Calculated properties

We ran PET-OMAD-S (machine-learned potential) on the (110) surface of LiIrGa2 (Fm-3m) (8.5 Å film) and found that its surface energy γ is 0.99 J m-2.
We ran PBE on a (001)-oriented lanthanum niobate surface (I41/a) (5.9 Å slab) and found that its surface energy γ is 0.59 J m-2.
We ran r2SCAN on a (001)-oriented GePdPtSi surface (P21/m) (12.2 Å slab) (remark: doubtful: it includes the strain energy of another functional's geometry) and found that its surface energy γ is 1.11 J m-2.
We ran PBE on a (0001)-oriented C40 tantalum disilicide surface (6.6 Å slab) (remark: doubtful: it includes the strain energy of another functional's geometry) and found that its surface energy γ is 2.38 J m-2.
When a (11-20)-oriented AlAsB2Sb2 surface (P3m1) (3.8 Å slab) is calculated with PBEsol, the surface energy γ is 0.81 J m-2.
We ran SevenNet-l3i5 (machine-learned potential) on the (11-20) surface of Al3P2As (P3m1) (3.9 Å film) and found that its surface energy γ is 0.68 J m-2.
When the (010) surface of Fe3CoPdNi (Cm) (5.4 Å film) is calculated with r2SCAN (remark: doubtful: it includes the strain energy of another functional's geometry), the surface energy γ is 2.24 J m-2.
When the (11-20) surface of Al2NP (R3m) (8.6 Å film) is calculated with PBE (remark: doubtful: it includes the strain energy of another functional's geometry), the surface energy γ is 0.39 J m-2.
We ran MACE-MPA-0 (machine-learned potential) on a (100)-oriented CoNiSi4 surface (C2/m) (18.6 Å slab) and found that its surface energy γ is 1.34 J m-2.
When a (010)-oriented Cd2Te3Zn surface (Imm2) (6.7 Å slab) is calculated with PBEsol, the surface energy γ is 0.31 J m-2.
When the (0001) surface of corundum V2O3 (R-3c) (4.7 Å film) is calculated with MACE-MPA-0 (machine-learned potential), the surface energy γ is 1.27 J m-2.
When a (100)-oriented Rh2Si2Th surface (I4/mmm) (6.1 Å slab) is calculated with r2SCAN, the surface energy γ is 1.99 J m-2.
When the (010) surface of marcasite-type FeSe2 (Pnnm) (14.5 Å film) is calculated with SevenNet-l3i5 (machine-learned potential), the surface energy γ is 0.87 J m-2.
We ran PBEsol on the (100) surface of GaAl3 (P21/m) (13.3 Å film) (remark: doubtful: it includes the strain energy of another functional's geometry) and found that its surface energy γ is 0.86 J m-2.
When the (110) surface of Mn2NiAu (P4/mmm) (4.2 Å film) is calculated with PET-OMat-S (machine-learned potential), the surface energy γ is 1.35 J m-2.
When the (010) surface of InGa4P3As2 (Cm) (4.0 Å film) is calculated with PET-OMAD-S (machine-learned potential), the surface energy γ is 0.61 J m-2.
When a (100)-oriented dicopper antimonide surface (P4/nmm) (4.0 Å slab) is calculated with PBEsol, the surface energy γ is 0.88 J m-2.
When a (11-20)-oriented ordered Hg0.8Zn0.2S surface (R3m) (4.2 Å slab) is calculated with MACE-MPA-0 (machine-learned potential), the surface energy γ is 0.12 J m-2.
When a (11-20)-oriented AgMg surface (R-3m) (6.0 Å slab) is calculated with LDA, the surface energy γ is 0.98 J m-2.
We ran PBEsol on a (001)-oriented ReW2 surface (Fmmm) (19.9 Å slab) and found that its surface energy γ is 3.63 J m-2.
When a (10-10)-oriented Li6NaSc surface (R-3m) (7.2 Å slab) is calculated with PET-OMat-S (machine-learned potential), the surface energy γ is 0.42 J m-2.
We ran WC on a (11-20)-oriented ordered AlP0.5As0.5 surface (R3m) (5.9 Å slab) (remark: doubtful: it includes the strain energy of another functional's geometry) and found that its surface energy γ is 0.94 J m-2.
When the (001) surface of Cu (Fm-3m) (21.7 Å film) is calculated with EAM (force field), the surface energy γ is 1.29 J m-2. Experiment gives Cu (Fm-3m) a mean surface energy of 1.6 J/m² (just below melting point, approximate).
When a (110)-oriented tin diselenide surface (I-42d) (22.3 Å slab) is calculated with PBE, the surface energy γ is 0.41 J m-2.
When a (11-20)-oriented ordered Zn0.5Hg0.5S0.5Se0.5 surface (P3m1) (8.3 Å slab) is calculated with MACE-MPA-0+D3(BJ) (machine-learned potential), the surface energy γ is 0.40 J m-2.
When a (100)-oriented Al2NbNi surface (I-4m2) (7.5 Å slab) is calculated with PBE (remark: doubtful: it includes the strain energy of another functional's geometry), the surface energy γ is 1.83 J m-2.
We ran AM05 on a (010)-oriented MoNb surface (Cmmm) (9.2 Å slab) (remark: doubtful: it includes the strain energy of another functional's geometry) and found that its surface energy γ is 2.81 J m-2.
When the (010) surface of HfZrWN3 (Imm2) (4.5 Å film) is calculated with PBE, the surface energy γ is 1.12 J m-2.
When a (110)-oriented chalcopyrite cadmium germanium arsenide surface (8.4 Å slab) is calculated with PBEsol, the surface energy γ is 0.57 J m-2.
We ran PBE on a (100)-oriented orthorhombic manganese phosphide surface (Pnma) (7.8 Å slab) and found that its surface energy γ is 2.42 J m-2.
When a (11-20)-oriented ordered Mg0.5Zn0.5O surface (P3m1) (8.2 Å slab) is calculated with rigid-ion Morse (force field), the surface energy γ is 1.27 J m-2.
When the (10-10) surface of delta-AuSn (P63/mmc) (11.3 Å film) is calculated with PET-MAD-S 1.6 (machine-learned potential), the surface energy γ is 0.69 J m-2.